When an isolated HfO₂(101) slab of 4 cation layers cleaved from the bulk polar orthorhombic Pmn21 phase (indexed on a 3.4 × 5.1 × 3.8 Å cell, bare, faces named by its polarization as cut) is calculated with LDA on r²SCAN+rVV10 geometries (remark: not checked against measurements), the bulk energy of the parent phase with respect to monoclinic P21/c bulk is 101.0 meV per cation. We ran one-shot HSE06 on r²SCAN+rVV10 orbitals and geometries on a free-standing (010) film of 5 cation layers cut from non-polar orthorhombic (Pbcn) ZrO2 (indexed on a 5.0 × 5.6 × 5.2 Å cell, bare) (remark: not checked against measurements) and found that its bulk energy of the parent phase with respect to monoclinic P21/c bulk is 108.6 meV per cation. When a free-standing (101) slab of tetragonal (P42/nmc) Hf₀.₅Zr₀.₅O₂ with 8 cation layers (indexed on a 3.6 × 3.6 × 5.2 Å cell, Hf and Zr in alternate planes, with 4 × (O replaced by 2 F) on each face per 45 Å² cell) is calculated with LDA on r²SCAN+rVV10 geometries (remark: not checked against measurements), the bulk energy of the parent phase with respect to monoclinic P21/c bulk is 84.7 meV per cation.